First-principles data

Calculations on substitutional Bi on the B site next to V_N in suspended monolayer h-BN with dielectric-dependent range-separated hybrid r2SCAN (remark: the conduction band edge is a weakly bound state; such values missed their lab check) yield a donor ionization energy (0/+) of 4.82 eV and an acceptor level (−/0) below Ec of 2.65 eV.